* LaH₂I (R-3m, No. 166), 2D slab, 1 layer: r²SCAN+rVV10 electron band mass 1.33 m_0
* InGa2TeSe2 (Cm), sheet, 1 layer: r²SCAN+D3(BJ) electron band mass 0.18 m_0
* HgAg₂SiS₄ (I-42m, No. 121): r2SCAN electron band mass 0.18 m_0
* GaYI₂Cl₂ (P-1, No. 2): r²SCAN+rVV10 (remark: doubtful) electron band mass 1.37 m_0
* ZnCdGe2P2As2 (C2): mTASK electron band mass 0.21 m_0
* Na3CuHg2Ge2S8 (C2): PBEsol electron band mass 0.16 m_0
* V₂NbTaPbO₁₁ (R3m, No. 160): PBEsol electron band mass 0.87 m_0
* OsW₂Te₄ (P-1, No. 2): PBEsol+U electron band mass 0.72 m_0